First-principles data

Within r2SCAN, the Σ3 (110) twist grain boundary in rock-salt TaC is found to have a distance from the center of the largest interstitial hole to the nearest nucleus of 2.49 Å.
Mo on Al's site in wurtzite AlN (P63mc) (charge +3) was studied in r2SCAN, where its 4-atom average of the N net atomic charge (Bader) at 1.9 Å from the defect center equals -1.85 e, its net Bader charge of one nitrogen atom located 3.0 Å from the centre of the defect equals -2.38 e, its 3-atom average of the Al net atomic charge (Bader) at 3.1 Å from the defect center equals 2.40 e and its 7-atom average of the Al net atomic charge (Bader) at 3.2 Å from the defect center equals 2.40 e.
Within HSE06-D3(BJ)//r²SCAN+rVV10 with a CCSD(T) cluster correction, the reaction SiCl2(g) + H* → SiHCl2* (insertion in a surface bond) at a surface C atom on H-terminated 4H-SiC(000-1) (0.98 nm² slab cell) (remark: not checked against measurements) is found to have a forward reaction barrier from the adsorbed state of 1.90 eV, a transition-state energy relative to the separated reactants of 1.47 eV, a reverse activation energy of 3.66 eV and an overall energy barrier (largest rise from any state to a later one) of 1.90 eV.
Within HSE06, a Si dangling bond (backed by three Si, a centre of the Pb family) near the interface of SiO2 layer on Si(111) (model no. 2) (at a depth of 1.1 Å in the Si from interface 2) (remark: one site in one model) is found to have a net spin magnetic moment in charge state +1 of 0.00 μB, a shortest bond distance from the Si atom, to a neighboring Si, charge state +1 of 2.308 Å and a net atomic charge on the Si atom from IAO population analysis, charge state +1 of 0.27 e.